First-principles data

BeSe (P-3m1)
functional: r2SCAN+D3(BJ)
theoretical band-gap energy: 3.44 eV
measured: BeSe (F-43m): band gap 4.2 eV

CaPtAl3 (I4mm)
functional: HSE06
theoretical band-gap energy: 0.00 eV

LiTlInNbTe4 (I222)
functional: PBEsol
theoretical band-gap energy: 0.75 eV

CdZnSi2As4 (I-4)
functional: r2SCAN
theoretical band-gap energy: 1.30 eV

Pt8Ni2ZnHg (I4/mmm)
functional: HSE06
theoretical band-gap energy: 0.00 eV

InGa2Al3Sb6 (P3m1), +2% (11-20) biaxial strain
functional: r2SCAN50
theoretical band-gap energy: 2.54 eV

orthorhombic LaTaO4, -1.2% (010) biaxial strain
functional: HSE06
theoretical band-gap energy: 5.01 eV

AuPdSn (F-43m)
functional: r2SCAN
theoretical band-gap energy: 0.00 eV

MgPb3SnS5 (R3m), -1.2% uniaxial strain along [0001]
functional: HSE06
theoretical band-gap energy: 0.61 eV

MgAlGaO4 (Imma)
functional: LDA
theoretical band-gap energy: 3.39 eV

AlAsO4 (F-43m)
functional: B1WC
theoretical band-gap energy: 5.89 eV

Ti6Nb2VZn3 (Cmmm), +2.4% equibiaxial strain in (001), other strain components zero
functional: SOGGA11
theoretical band-gap energy: 0.00 eV